## In-Ga-Zn oxide (amorphous, 1:3:6 metal atomic ratio), Zn atom (with a share of the trapped electrons; neighbours O at 2.02, 2.05 and 2.07 Å; nearest metal Zn at 2.51 Å; 5.13 Å from the defect) at interstitial H (charge -1; as a hydroxyl; nearest metals Zn at 2.5 Å, Zn at 2.6 Å, Zn at 2.7 Å, Ga at 2.8 Å and Ga at 2.8 Å)
HSE06 on r2SCAN geometries results
remark: such values missed their lab check; a learned potential made the glass; metals trap two of the electrons, and in HSE06 such forms are almost never as stable as charge +1
nuclear quadrupole coupling constant C_Q of ⁶⁷Zn: 18.5 MHz
asymmetry η_Q of the quadrupole coupling tensor: 0.65

## the gas-phase dissociative ionization e⁻ + c-C5HF7 → C5F7⁺ (SMILES FC1=[C]C(F)(F)C(F)(F)C1(F)F) (rearranged) + H + 2 e⁻, parent molecule: 1,3,3,4,4,5,5-heptafluorocyclopentene
B2GP-PLYP-D3(BJ)//ωB97X-D3(BJ) results
remark: this method's mean absolute error is over its lab check's limit
thermochemical threshold E_th(0 K): 13.00 eV

## reaction RuH* + H* → Ru* + H2* on Ru/Si-terminated CsCl-type RuSi(110)
optB88-vdW//rev-vdW-DF2 results
remark: the same calculation in rev-vdW-DF2 missed its lab check; a lower path, on which other bonds change too, may exist
E_act vs. separately adsorbed reactants: 1.35 eV

## Mn:ZrO2 in the antipolar Pbca phase, 9.38 cation% Mn, with compensating V_O on 4.69% of O sites, zero pressure, one Zr29Mn3O61 SQS
DFT-PBEsol results
remark: not checked against measurements; a more distorted form of the stress-free polar phase is lower
relative energy with respect to the ferroelectric Pca2_1 phase: -10.3 meV per formula unit

## amorphous Si3N4 with 4.3×10¹⁴ cm⁻² NH2 and 4.3×10¹⁴ cm⁻² NH, reaction Ru(dmbd)(CO)3 → Ru(dmbd)(CO)2* + CO (Ru(dmbd)(CO)3 = tricarbonyl(2,3-dimethylbutadiene)ruthenium), A = 1.16 nm², P = 10 Pa
transition-state theory on HSE06-D3(BJ)//r2SCAN+rVV10 results
remark: r2SCAN+rVV10 missed its lab check on sticking probabilities; its edge-sharing tetrahedra may be unusually reactive; one patch of a glass that a learned potential made; the slab has a lower form
common logarithm of the net per-site reaction rate in s⁻¹ at 150 °C, competition from other reactions ignored: -13.4
common logarithm of the net per-site reaction rate in s⁻¹ at 250 °C, competition from other reactions ignored: -10.9
common logarithm of the net per-site reaction rate in s⁻¹ at 350 °C, competition from other reactions ignored: -9.2
common logarithm of the net per-site reaction rate in s⁻¹ at 450 °C, competition from other reactions ignored: -7.9

## Gd-doped wurtzite GaN with Gd on 8.33% of cation sites, (0001)-oriented film at +1% biaxial strain, single Ga44Gd4N48 special quasirandom structure
r2SCAN+rVV10 results
remark: this method missed its lab check
high-frequency dielectric constant perpendicular to the c axis: 5.73
ε_∞,∥: 5.80

## AlCl4 adspecies on the Al termination of CuAl2(001) (theta phase)
optB88-vdW//rev-vdW-DF2 results
remark: the same calculation in rev-vdW-DF2 missed its lab check; some starts fell apart, so it may be short-lived
energy of formation from Al(s), HCl(g) and H2(g): -6.85 eV

## Langmuir–Hinshelwood step Si2H6* + Cl* → SiH3SiH2* + HCl* on the Si termination of RhSi(011) (structure type MnP, lattice constants b < a < c)
optB88-vdW//rev-vdW-DF2 results
remark: the same calculation in rev-vdW-DF2 missed its lab check; a lower minimum lies just before the saddle; further bonds break past the saddle
E_act vs. separately adsorbed reactants: 1.20 eV

## hydroxylated monoclinic HfO2(-111), with 2.3 terminal OH and 2.3 bridging OH per nm², C atom (bonded to 3 H and C) of intact adsorbed EtCOOH, coverage 0.76 per nm²
PBEsol ΔSCF on r2SCAN+rVV10 geometries results
remark: not checked against measurements; at best metastable, as a reacted form is lower
core-level C 1s binding-energy shift (relative to C bonded to 3 H and C in gaseous EtCOOH): -0.64 eV

## bare AlN(10-10) surface, O atom (bonded to H and C, and to Al of the surface) of intact adsorbed iPrOH, adsorbed at an areal density of 1.08/nm²
r2SCAN on r2SCAN+rVV10 geometries results
remark: at best metastable, as a reacted form is lower
Bader atomic charge q(O) in the electronic ground state: -1.31 e
QTAIM charge of O in the presence of the core hole, including the hole's charge: -0.89 e
adsorbate's uptake of Bader electrons in response to core ionisation (overstates the charge transfer): 0.17

## bare W(110), reaction [C4H3N]H* + HfCl4 → [C4H3N]HfCl3* + HCl at a full inhibitor layer of pyrrole (bound by pyrrole → C4H4N* + ½ H2; 4.7 per nm²), 1.48 nm² cell, gas at 10 Pa
transition-state theory on r2SCAN+rVV10 results
remark: not checked against measurements; with estimated vibrations
common logarithm of the net per-site reaction rate in s⁻¹ at 150 °C, competition from other reactions ignored: -5.9
common logarithm of the net per-site reaction rate in s⁻¹ at 250 °C, competition from other reactions ignored: -5.0
common logarithm of the net per-site reaction rate in s⁻¹ at 350 °C, competition from other reactions ignored: -4.4

## alpha-Al2O3, P at the Al position (P(Al)), C3 geometry, q = 0
PBEsol at r2SCAN's lattice results
average distance between the defect P and its 3 neighbouring O atoms in a supercell of 80 lattice sites sampled at a single k-point: 1.807 Å

## Ge-doped monoclinic ZrO2 (P21/c) with 6.25% of cation sites substituted, zero pressure, one Zr30Ge2O64 SQS
DFT-PBEsol results
remark: not checked against measurements
mean electronic dielectric constant: 5.27

## rearranged configuration of the OH-covered amorphous InGaZnO4 surface after exchange of 5.2 OH groups per nm² for Cl, reaction OH(surface) + HCl(g) → Cl(surface) + H2O(g), simulation cell with a 1.16 nm² cross-section parallel to the surface
HSE06//r2SCAN+rVV10 results
remark: not checked against measurements; a rebuilt layer, which a real surface needn't reach; one patch of a glass that a learned potential made
integral reaction energy at this coverage, averaged from zero coverage: -0.52 eV
average reaction energy from 3.4 per nm² to this coverage: -0.16 eV

## gaseous Ge(OMe)4
PBE0-D3(BJ) results
permanent electric dipole moment: 0.04 D
orbital energy of the HOMO: -8.12 eV
calculated ΔE_HOMO-LUMO: 7.87 eV
zero-point vibrational correction: 443.4 kJ mol⁻¹
S° at T = 298 K: 492 J/(mol K)
harmonic ν̃ of the most intense IR band: 1105 cm^-1

## Pt (space group #225), S_Pt at the (111) intrinsic stacking fault
DFT-r2SCAN results
QTAIM charge of S in the site adjacent to the fault plane: -0.07 e
distance between sulfur and its closest atom, for S on the site nearest the fault plane: 2.233 Å
Q_Bader(S), far from the fault: -0.04 e
distance between S and its closest neighboring atom, far from the fault: 2.337 Å
relaxation volume far from the fault: 2.7 Å^3